{"formula": "TlSbF6", "sg": "R-3m, rhombohedral", "xc": "r2SCAN+U", "net spin moment [Bohr magnetons per atom]": 0.00}
{"formula": "Al2Ag3Rb", "sg": "P6/mmm, hexagonal", "xc": "r²SCAN", "net spin moment [Bohr magnetons per atom]": 0.00}
{"formula": "Sc15Mg8BiO32", "sg": "R-3m, rhombohedral", "xc": "r2SCAN0", "net spin moment [Bohr magnetons per atom]": 0.00}
{"formula": "ordered Rb0.5K0.5Te", "sg": "P-62m, hexagonal", "xc": "r2SCAN+rVV10", "net spin moment [Bohr magnetons per atom]": 0.00}